formula & symmetry & system & theory & result & expt. \\
\hline
IrB & #187 & - & DFT (r2SCAN) & V/N 10.8 Å^3/atom & - \\
Ag2SiP2 & #122 & - & hybrid DFT (HSE06) & theoretical direct band gap 0.70 eV; crystal density 5.52 g/cm^3; decomposition energy ΔE_d (compound minus competing phases) -33 meV atom⁻¹ & - \\
Mg3Rh2Cu & #65 & - & r2SCAN+rVV10 & crystal density 6.48 g/cm^3; decomposition energy ΔE_d (compound minus competing phases) -10 meV atom⁻¹; atomization energy per atom 3.91 eV/atom; DOS at E_F 0.19 per eV per atom & - \\
TaNb6Al & #200 & - & DFT (r2SCAN) & crystal density 8.88 g/cm^3; decomposition energy ΔE_d (compound minus competing phases) -2 meV atom⁻¹; atomization energy per atom 6.38 eV/atom; DOS at E_F 0.86 per eV per atom & - \\
Al2Si4O10(O2) & P-1 & - & DD-RSH-CAM & offset of the lowest direct gap above the band gap calculated with DD-RSH-CAM 0.00 eV & - \\
Ca5Ge3 & #140 & - & DFT (r2SCAN) & crystal density 3.18 g/cm^3; decomposition energy ΔE_d (compound minus competing phases) 2 meV atom⁻¹; atomization energy per atom 3.49 eV/atom; DOS at E_F 0.21 per eV per atom & density 3.16 g/cm³ (Cr5B3 type, single crystal, X-ray density) \\
Pd4GaSi(1 2 0) surface & #26 & - & DFT (r2SCAN) & surface energy per unit area 1.60 J m-2 & - \\
Y7InCr8Te8O48 & P-1 & - & r2SCANh & crystal density 5.63 g/cm^3; decomposition energy ΔE_d (compound minus competing phases) 4 meV atom⁻¹ & - \\
Sr3Ga2O6 & P21/c & (100) surface & DFT (r2SCAN) & surface energy per unit area 0.56 J m-2 & - \\
Na2O & #225 & - & hybrid DFT (HSE06) & net magnetization 0.00 μ_B/atom & - \\
LuYO3(10-10) surface & #194 & - & DFT (r2SCAN) & surface energy per unit area 1.10 J m-2 & - \\
rock-salt MgSe & - & - & B3LYP & formation energy -1.46 eV/atom & formation enthalpy -272 kJ/mol (NaCl type (B1), 298 K) \\